Computed values

formula; space group; case; theory; remark; ω_max(Γ) [cm-1]
CsRbLa2O4; P-6m2; (0001) biaxial strain, ε∥ = +3%, ε⊥ = 0; r²SCAN; without LO-TO splitting; 406